1. CoPt2Ni in Pmmm: DFT (PBE) Poisson's ratio (Voigt–Reuss–Hill average) 0.297, polycrystalline longitudinal sound velocity 4.767 km/s, transverse wave speed c_T in a polycrystalline solid 2.559 km/s, Debye temperature (elastic) 357.9 K